Task: estimate the DFT (r2SCAN) result for a (100) slab of tetragonal NiNbGe2 (P4/nmm) (11.0 Å film).
Answer: total magnetic moment per atom 0.17 Bohr magnetons per atom